Crystal  Space group  Functional  Energy at which direct absorption first reaches 1 per micrometre [eV]  Calculated onset energy in excess of the band gap E_g [eV]  Energy at which direct absorption first reaches 10 per micrometre [eV]  Linear absorption coefficient (direct transitions, 589 nm) [per μm]  Ideal solar cell efficiency for a 0.5 μm thick absorber with direct absorption only [%]
Ni2V2O7  P2_1/c, no. 14  r2SCAN+U shifted to the HSE06 gap  3.93  0.09  4.13  0.00  0.1
Sr2Fe2OS2F2  I4/mmm, no. 139  r2SCAN shifted to the HSE06 gap  3.25  0.23  3.31  0.00  2.1
Ba2ThO4  Pbam, no. 55  r2SCAN shifted to the HSE06 gap  4.87  0.33  5.39  0.00  0.0
InNbO4  Pnc2  r2SCAN shifted to the HSE06 gap  4.99  0.09  5.20  0.00  0.0